Computed values

CsRbSnSe2S [C2/m]
functional: r2SCAN+rVV10 shifted to the HSE06 gap
refractive index for 589 nm light polarised parallel to the b-axis: 2.02
RI at 589 nm (63° from the c axis): 2.17
principal refractive index at 589 nm (26° from a): 2.24

RbLiHgS2 [I-4m2]
functional: r2SCAN+rVV10 shifted to the HSE06 gap
ordinary-ray index of refraction at a wavelength of 589 nm: 2.51
index of refraction along c at a wavelength of 589 nm: 2.58

Cs3Sc(AsO4)2 [P-3m1]
functional: r2SCAN shifted to the HSE06 gap
ordinary-ray index of refraction at a wavelength of 589 nm: 1.77
index of refraction along c at a wavelength of 589 nm: 1.74

Na2ZnSiS4 [I-4]
functional: r2SCAN shifted to the HSE06 gap
ordinary-ray index of refraction at a wavelength of 589 nm: 2.15
index of refraction along c at a wavelength of 589 nm: 2.10

AcRhH6 [R-3m]
functional: r2SCAN shifted to the HSE06 gap
ordinary-ray index of refraction at a wavelength of 589 nm: 2.52
index of refraction along c at a wavelength of 589 nm: 2.53

silver bismuth diselenide [P-3m1]
functional: r2SCAN+rVV10 shifted to the HSE06 gap
ordinary-ray index of refraction at a wavelength of 589 nm: 5.69
index of refraction along c at a wavelength of 589 nm: 5.14

α-copper(II) orthovanadate
functional: r2SCAN shifted to the HSE06 gap
refractive index at 589 nm for light polarized at 56° to b: 2.14
RI at 589 nm (34° from the c axis): 2.22
principal refractive index at 589 nm (36° from a): 2.46

C4H7N7O4 [P-1]
functional: r2SCAN+rVV10 shifted to the HSE06 gap
RI at 589 nm (24° from the c axis): 1.60
principal refractive index at 589 nm (44° from a): 1.92
refractive index at 589 nm for light polarized at 48° to b: 2.04